Simulation summary

At the AM05 level, Mg at the Pt position in L12 VPt3 (x_Mg = 4.17%) (remark: doubtful: the k-mesh, or the interpolation on it, may be too coarse) shows a total magnetic moment per cell of 11.41 μ_B. According to DFT (LDA), Sn at the As position in In2Al2P3As (space group Cm, #8) (1/4 substitution) (remark: doubtful) has a total magnetic moment per cell of 0.487 μ_B and a largest local magnetic moment (spin contribution) of 0.147 μ_B. According to DFT (LDA), Zr substituting for Co in Fe2CoGe (space group F-43m) (1 in 8) (remark: doubtful) has a total magnetic moment per cell of 39.19 μ_B. According to optB88-vdW, Cr at the Hf position in hafnium dioxide (space group P4_2/nmc, #137) (1/8 substitution) has a total magnetic moment per cell of 2 μ_B and a largest local magnetic moment (spin contribution) of 1.765 μ_B. At the EV93 level, neutral H in an interstitial position in In6ReO12 (space group R-3, #148) (cell size N_atoms = 38) shows a total magnetic moment per cell of 3.002 μ_B and a largest local magnetic moment (spin contribution) of 1.598 μ_B. At the DFT-r2SCAN level, a neutral missing Fe atom in iron diindium tetrasulfide (space group I-42m, #121) (cell size N_atoms = 35) shows a total magnetic moment per cell of 18 μ_B and a largest local magnetic moment (spin contribution) of 3.587 μ_B. According to DFT-PBEsol, a neutral Ti vacancy (next to 4 Cu and 4 Ru) in Ti3RuCu2 (space group P4/mmm) (24-atom cell) (remark: doubtful) has a total magnetic moment per cell of 2.632 μ_B. According to DFT-r2SCAN, Cu substituting for Mg (site 3 of 3) in Mg3Cd2Zn2O7 (space group Cm) (1 in 9) has a total magnetic moment per cell of 1 μ_B and a largest local magnetic moment (spin contribution) of 0.665 μ_B. According to rVV10, neutral antisite Se on the Sb sublattice (site 2 of 4) in Bi2Sb4Se4Te5 (space group P1, #1) (cell size N_atoms = 30) (remark: doubtful) has a total magnetic moment per cell of 0.348 μ_B and a largest local magnetic moment (spin contribution) of 0.067 μ_B. At the DFT-r2SCAN level, Ru at the vanadium position in TaVO5 (space group Pnma, #62) (1/4 substitution) shows a total magnetic moment per cell of 1 μ_B and a largest local magnetic moment (spin contribution) of 0.462 μ_B. At the SCAN+rVV10 level, Re at the Nb position in lanthanum orthoniobate (space group I4_1/a, #88) (1/8 substitution) shows a total magnetic moment per cell of 2.001 μ_B and a largest local magnetic moment (spin contribution) of 1.430 μ_B. According to DFT-PBEsol, H substituting for O (2-fold site) in InSeO3F (space group P21/m) (1 in 12) has a total magnetic moment per cell of 1 μ_B and a largest local magnetic moment (spin contribution) of 0.167 μ_B. At the DFT (LDA) level, a neutral missing Mg atom (site 1 of 3) in Mg3CdZn2Se6 (space group Cm, #8) (cell size N_atoms = 36) (remark: doubtful: the moment doesn't fit the electron count, so bands are partly filled on this k-mesh) shows a total magnetic moment per cell of 1.22 μ_B and a largest local magnetic moment (spin contribution) of 0.164 μ_B. At the DFT (LDA) level, Sn at the As position in InGa3P2As2 (space group Amm2, #38) (1/8 substitution) (remark: doubtful) shows a total magnetic moment per cell of 0.000 μ_B and a largest local magnetic moment (spin contribution) of 0.000 μ_B. According to r2SCAN+rVV10, Se at the Ge position in spinel nickel orthogermanate (1/8 substitution) has a total magnetic moment per cell of 32 μ_B and a largest local magnetic moment (spin contribution) of 1.676 μ_B. At the DFT-PBEsol level, Au at the Mg position in MgCdS2 (space group P-4m2, #115) (1/8 substitution) shows a total magnetic moment per cell of 0.926 μ_B and a largest local magnetic moment (spin contribution) of 0.253 μ_B. According to DFT-PBEsol, Mg substituting for Ag in Ag2MnF5 (space group C2/c) (1 in 8) (remark: doubtful: it relaxed to a cell whose proportions differ from the given one's by over 8%) has a total magnetic moment per cell of 1 μ_B and a largest local magnetic moment (spin contribution) of 4.222 μ_B. According to DFT (LDA), Re at the Si position (site 1 of 2) in silicon(IV) oxide (space group C2/c, #15) (1/18 substitution) has a total magnetic moment per cell of 1 μ_B and a largest local magnetic moment (spin contribution) of 0.728 μ_B. At the r2SCAN+rVV10 level, Pb at the Ga position (2-fold site) in iron trigallide (space group P4_2/mnm, #136) (x_Pb = 4.17%) (remark: doubtful) shows a total magnetic moment per cell of 1 μ_B and a largest local magnetic moment (spin contribution) of 0.639 μ_B. At the DFT-PBEsol level, Sb at the Se position in Cu2CdSiS2Se2 (space group Fmm2, #42) (1/8 substitution) (remark: doubtful: the moment doesn't fit the electron count, so bands are partly filled on this k-mesh) shows a total magnetic moment per cell of 0.555 μ_B and a largest local magnetic moment (spin contribution) of 0.089 μ_B. At the DFT-r2SCAN level, a neutral missing F atom in Ba3CaF8 (space group I4/mmm, #139) (cell size N_atoms = 24) shows a total magnetic moment per cell of 1.001 μ_B and a largest local magnetic moment (spin contribution) of 0.033 μ_B. According to Hartree-Fock, W at the Zn position in zinc telluride (space group P6_422, #181) (1/12 substitution) has a total magnetic moment per cell of 4 μ_B and a largest local magnetic moment (spin contribution) of 3.408 μ_B. At the DFT (LDA) level, Mg at the Bi position in demicheleite-(Cl) (bismuth thiochloride) (x_Mg = 25%) (remark: doubtful: the moment doesn't fit the electron count, so bands are partly filled on this k-mesh) shows a total magnetic moment per cell of 0.667 μ_B and a largest local magnetic moment (spin contribution) of 0.261 μ_B. At the mTASK level, Al at the Se position (site 1 of 2) in ε-indium(II) selenide (1/16 substitution) (remark: doubtful: the moment doesn't fit the electron count, so bands are partly filled on this k-mesh) shows a total magnetic moment per cell of 0.778 μ_B and a largest local magnetic moment (spin contribution) of 0.094 μ_B.